Calculated properties

| formula | space group | system | functional | remark | result |
|---|---|---|---|---|---|
| gas-phase insertion Mo((CH3)3CN)2Cl2 + SiH2 → Mo((CH3)3CN)2(SiH2Cl)Cl | - | - | PW6B95-D3(BJ)//ωB97X-D3(BJ) | the same calculation in ωB97M-V missed its lab check on transition metals' reaction enthalpies | enthalpy of reaction at 298 K -235.0 kJ mol⁻¹ |
| SiC | P6$_3$mc | interstitial oxygen at an a-type threading edge dislocation (TED), polytype 4H, 1/3⟨11-20⟩(1-100) slip system, ξ = [0001], minimum-energy core among those found, linear defect density of 1 per 10.1 Å | HSE06 on r2SCAN geometries | the same calculation in r2SCAN missed its lab check in Si; the clean core has a lower form, which was corrected for; may not be converged with the cell's size; a better reconstructed core would probably bind less | defect–dislocation interaction energy, attraction counted as positive, Fermi energy 0.97 eV above the valence band edge 7.42 eV; defect–dislocation interaction energy, attraction counted as positive, Fermi energy 1.89 eV above the valence band edge 6.46 eV |
| MoO$_2$Cl$_2$(ads) on C$_2$H$_5$-precovered Mo(110) with a C$_2$H$_5$ areal density of 3.6 × 10^14 cm⁻² | - | supercell area of 1.12 nm² | rev-vdW-DF2 | this method missed its lab check on clean surfaces; the layer rearranges into a higher form than its reference, and a lower one may exist; it may split as it lands | weakening of adsorption relative to the clean surface (positive if weaker) 0.38 eV |
| AlN(0001) that is otherwise H-covered | - | reaction SiH2Cl2(g) + NH2* → NH(SiH2Cl)* + HCl(g) (exchange with a surface group; the molecule's Si atom gives one of its own H atoms to the leaving group, and takes the surface's) at a surface Al atom, H on three top atoms in four, a neighbouring Al bears H, 1.00 nm² cell | RPBE//r2SCAN+rVV10 | not checked against measurements; the surface rearranged as it relaxed | net energy change from isolated reactants to isolated products 0.54 eV |